Calculated properties

β-Si3N4(10-10) with NH2 and NH coverages of 4.5 and 4.5 nm⁻², band of the antisymmetric deformation of CH3 bonded to Si (6 modes per cell) at the reacting site after the step N-H* + SiMe3(NMe2) → N-SiMe3* + HNMe2, lateral cell size 1.3 nm² by rev-vdW-DF2 (remark: such values missed their lab check in r2SCAN+rVV10; the product may have lower forms) => intensity-weighted mean harmonic frequency 1416 cm^-1
one V atom on free-standing monolayer 1H-WSe2 with O in place of one Se of the upper face by rev-vdW-DF2 on r2SCAN+rVV10 geometries (remark: the same calculation in r2SCAN+rVV10 missed its lab check; the path crosses beside the opening) => ETS (through-sheet penetration, free atom = 0) -0.79 eV, transition-state energy of through-layer migration, adatom on the pristine layer as reference 0.98 eV